Calculated properties

formula  space group  functional  E_form [eV per atom]
Sr₃MgCoO₆  C2/c  r2SCAN+U  -2.59